First-principles data

At the r²SCAN+rVV10 level, the etch step (*O)3SiF + HF(g) + MeOH(g) → (*O)2SiF2 + *OH + CH3OH(g) (HF breaking the Si-O back bond, with MeOH as the proton's relay) on OH-terminated amorphous SiO2 (4.1 OH nm⁻²) (fourfold-coordinated Si, initially 1.58 Å from F and 1.60/1.61/1.63 Å from its O neighbors, 1.63 Å bond dissociates, 1.45 nm² simulation cell) (remark: one patch of a glass that a learned potential made; one site of one small amorphous model; the reference surface relaxed to a lower form; the surface is metastable, as it has a lower form) shows a highest occupied level of the slab relative to the vacuum level before reaction of -8.31 eV, a lowest unoccupied level of the slab relative to the vacuum level before reaction of -2.09 eV, a position of the slab's highest occupied electronic level after the step and loss of any gaseous product (vacuum level set to zero) of -8.38 eV and a lowest unoccupied orbital energy ε_LUMO of the slab relative to E_vac (post-step, any volatile product removed) of -2.05 eV.